Q: What does PET-MAD-S 1.6 (machine-learned potential) give for ordered AlTa$_{0.5}$Nb$_{0.5}$O$_4$ (Cm, no. 8) (+2.4% biaxial strain in the (001) plane)?
A: The elastic strain energy is 15.51 meV/atom and the mean in-plane normal stress in the tension-positive convention is 8.472 GPa.

Q: What does MACE-MPA-0 (machine-learned potential) give for tetragonal dimolybdenum boride (I4/mcm, no. 140) (-2% biaxial strain in the (001) plane)?
A: The elastic strain energy is 15.99 meV/atom and the mean in-plane normal stress in the tension-positive convention is -10.83 GPa.

Q: What does PBE+D4 give for ordered Hg$_{0.5}$Zn$_{0.5}$Te (R3m, no. 160) (+3.6% biaxial strain in the (11-20) plane)?
A: The elastic strain energy is 18.96 meV/atom and the mean in-plane normal stress in the tension-positive convention is 2.565 GPa.

Q: What does PET-MAD-S 1.6 (machine-learned potential) give for MoCu$_5$ (R$\bar{3}$c, no. 167) (+1.5% biaxial strain in the (0001) plane)?
A: The elastic strain energy is 5.668 meV/atom and the mean in-plane normal stress in the tension-positive convention is 4.824 GPa.

Q: What does SevenNet-l3i5 (machine-learned potential) give for InAlO$_3$ (R3c, no. 161) (+3% biaxial strain in the (0001) plane)?
A: The elastic strain energy is 24.29 meV/atom and the mean in-plane normal stress in the tension-positive convention is 11.77 GPa.

Task: estimate the PET-OMAD-S (machine-learned potential) result for rutile GeO2 (P42/mnm) (-3% biaxial strain in the (001) plane).
Answer: elastic strain energy 21.17 meV/atom and mean in-plane normal stress in the tension-positive convention -12.52 GPa

Task: estimate the Stillinger-Weber (force field) result for ordered Cd$_{0.5}$Zn$_{0.5}$S (P3m1, no. 156) (-1% uniaxial strain along [0001]).
Answer: elastic strain energy 0.787 meV/atom and uniaxial tensile stress (negative in compression) -1.131 GPa

Q: What does DFT (LDA) give for MgCd$_2$Zn$_3$O$_6$ (P3m1, no. 156) (-1% biaxial strain in the (0001) plane)?
A: The elastic strain energy is 1.433 meV/atom and the mean in-plane normal stress in the tension-positive convention is -1.740 GPa.

Task: estimate the DFT (r2SCAN) result for ordered Sn$_{0.5}$Si$_{0.5}$O$_2$ (Cc, no. 9) (+2.4% uniaxial strain along [010], other dimensions held).
Answer: elastic strain energy 1.185 meV/atom and uniaxial tensile stress (negative in compression) 1.328 GPa

Task: estimate the DFT (PBE) result for Li$_6$NBr$_3$ (I4/m, no. 87) (-1.5% uniaxial strain along [100]).
Answer: elastic strain energy 0.478 meV/atom and uniaxial tensile stress (negative in compression) -0.464 GPa

Task: estimate the PET-OMat-S (machine-learned potential) result for YHg (Pm-3m) (-1% biaxial strain in the (001) plane).
Answer: elastic strain energy 1.200 meV/atom and mean in-plane normal stress in the tension-positive convention -0.738 GPa

Task: estimate the DFT (PBEsol) result for ordered Cs$_{0.5}$Rb$_{0.5}$Cl$_{0.5}$I$_{0.5}$ (P4mm, no. 99) (-2.4% biaxial strain in the (001) plane).
Answer: elastic strain energy 5.593 meV/atom and mean in-plane normal stress in the tension-positive convention -0.790 GPa